According to PBEsol+DMFT, tetragonal TaNbN (P4/nmm) has a maximum dynamically screened moment of a d shell in the paramagnetic state of 0.102 μB, a largest unscreened (instantaneous) d-shell local moment of 1.701 μB and a quasiparticle mass enhancement factor m*/mb of 1.064.
According to PBEsol+DMFT, rhombohedral Ti2SiC (R3m) has a maximum dynamically screened moment of a d shell in the paramagnetic state of 0.078 μB, a largest unscreened (instantaneous) d-shell local moment of 1.566 μB and a quasiparticle mass enhancement factor m*/mb of 1.096.
At the PBEsol+DMFT level, Mn2GaC MAX phase (P63/mmc) shows a maximum dynamically screened moment of a d shell in the paramagnetic state of 1.641 μB, a largest unscreened (instantaneous) d-shell local moment of 2.451 μB and a quasiparticle mass enhancement factor m*/mb of 4.107.
According to PBEsol+DMFT, TiTaAlC (P-6m2) has a maximum dynamically screened moment of a d shell in the paramagnetic state of 0.053 μB, a largest unscreened (instantaneous) d-shell local moment of 1.550 μB and a quasiparticle mass enhancement factor m*/mb of 1.069.
According to PBEsol+DMFT, tetragonal MgCo2Al3 (P4/mmm) (on the lattice of MgRu2Al3) has a maximum dynamically screened moment of a d shell in the paramagnetic state of 0.365 μB, a largest unscreened (instantaneous) d-shell local moment of 1.374 μB and a quasiparticle mass enhancement factor m*/mb of 1.703.
According to PBEsol+DMFT, tetragonal TaIrPtNi (I-4m2) has a maximum dynamically screened moment of a d shell in the paramagnetic state of 0.176 μB, a largest unscreened (instantaneous) d-shell local moment of 1.038 μB and a quasiparticle mass enhancement factor m*/mb of 1.298.
At the PBEsol+DMFT level, tetragonal MoVFeAl (P4mm) (on the lattice of MoMnFeAl) shows a maximum dynamically screened moment of a d shell in the paramagnetic state of 0.806 μB, a largest unscreened (instantaneous) d-shell local moment of 1.982 μB and a quasiparticle mass enhancement factor m*/mb of 1.709.
According to PBEsol+DMFT, AgCoPd2As2 (P-4m2) has a maximum dynamically screened moment of a d shell in the paramagnetic state of 0.575 μB, a largest unscreened (instantaneous) d-shell local moment of 1.536 μB and a quasiparticle mass enhancement factor m*/mb of 1.515.
At the PBEsol+DMFT level, tetragonal W2MoAl (P4_2/mmc) shows a maximum dynamically screened moment of a d shell in the paramagnetic state of 0.054 μB, a largest unscreened (instantaneous) d-shell local moment of 1.746 μB and a quasiparticle mass enhancement factor m*/mb of 1.034.
At the PBEsol+DMFT level, rhombohedral ZnLa2VO6 (R-3) shows a maximum dynamically screened moment of a d shell in the paramagnetic state of 0.970 μB and a largest unscreened (instantaneous) d-shell local moment of 1.524 μB.
According to PBEsol+DMFT, cubic PdMn7 (Fm-3m) (-1% biaxial strain in the (001) plane) has a maximum dynamically screened moment of a d shell in the paramagnetic state of 1.056 μB, a largest unscreened (instantaneous) d-shell local moment of 2.327 μB and a quasiparticle mass enhancement factor m*/mb of 2.342.
At the PBEsol+DMFT level, Ni3Co2Cu (P-3m1) shows a maximum dynamically screened moment of a d shell in the paramagnetic state of 1.675 μB and a largest unscreened (instantaneous) d-shell local moment of 1.879 μB.
According to PBEsol+DMFT, paramontroseite VO2 (+1.2% biaxial strain in the (010) plane) has a maximum dynamically screened moment of a d shell in the paramagnetic state of 0.715 μB, a largest unscreened (instantaneous) d-shell local moment of 1.586 μB and a quasiparticle mass enhancement factor m*/mb of 2.158.
According to PBEsol+DMFT, tetragonal V6Mn4CoPd (I4/mmm) has a maximum dynamically screened moment of a d shell in the paramagnetic state of 0.660 μB, a largest unscreened (instantaneous) d-shell local moment of 1.908 μB and a quasiparticle mass enhancement factor m*/mb of 1.615.
According to PBEsol+DMFT, monoclinic CaFe2I6 (C2/m) has a maximum dynamically screened moment of a d shell in the paramagnetic state of 3.886 μB and a largest unscreened (instantaneous) d-shell local moment of 3.901 μB.
At the PBEsol+DMFT level, La2Ni3Ge (R-3m) shows a maximum dynamically screened moment of a d shell in the paramagnetic state of 0.096 μB, a largest unscreened (instantaneous) d-shell local moment of 1.027 μB and a quasiparticle mass enhancement factor m*/mb of 1.303.
At the PBEsol+DMFT level, orthorhombic Cr3Co6In2Ga (Immm) shows a maximum dynamically screened moment of a d shell in the paramagnetic state of 3.055 μB and a largest unscreened (instantaneous) d-shell local moment of 3.416 μB.
According to PBEsol+DMFT, TiCuAl2 (P4/mmm) (on the lattice of ScCuAl2) has a maximum dynamically screened moment of a d shell in the paramagnetic state of 0.212 μB, a largest unscreened (instantaneous) d-shell local moment of 1.678 μB and a quasiparticle mass enhancement factor m*/mb of 1.173.
At the PBEsol+DMFT level, trigonal Hf2Ti2O (P-3m1) (on the lattice of Hf2Zr2O) shows a maximum dynamically screened moment of a d shell in the paramagnetic state of 0.260 μB, a largest unscreened (instantaneous) d-shell local moment of 1.692 μB and a quasiparticle mass enhancement factor m*/mb of 1.279.
At the PBEsol+DMFT level, hexagonal SrNi2Al3 (P6/mmm) shows a maximum dynamically screened moment of a d shell in the paramagnetic state of 0.076 μB, a largest unscreened (instantaneous) d-shell local moment of 0.949 μB and a quasiparticle mass enhancement factor m*/mb of 1.163.
According to PBEsol+DMFT, trigonal CsTiO6I (P312) has a maximum dynamically screened moment of a d shell in the paramagnetic state of 0.029 μB and a largest unscreened (instantaneous) d-shell local moment of 1.146 μB.
According to PBEsol+DMFT, tetragonal TiZr2 (I4/mmm) has a maximum dynamically screened moment of a d shell in the paramagnetic state of 0.119 μB, a largest unscreened (instantaneous) d-shell local moment of 1.638 μB and a quasiparticle mass enhancement factor m*/mb of 1.046.
According to PBEsol+DMFT, CaCo2Si2N (I4/mmm) has a maximum dynamically screened moment of a d shell in the paramagnetic state of 0.141 μB, a largest unscreened (instantaneous) d-shell local moment of 1.338 μB and a quasiparticle mass enhancement factor m*/mb of 1.275.
According to PBEsol+DMFT, NaNbTe2 (P-6m2) has a maximum dynamically screened moment of a d shell in the paramagnetic state of 0.000 μB and a largest unscreened (instantaneous) d-shell local moment of 1.772 μB.